First-principles data

Task: estimate the r2SCAN+rVV10 result for monoclinic bismuth manganese selenide (Bi2MnSe4) (C2/m, no. 12).
Answer: C11 67.8 GPa, C12 30.5 GPa, C13 22.3 GPa, C22 85.9 GPa, C23 20.8 GPa and C33 48.6 GPa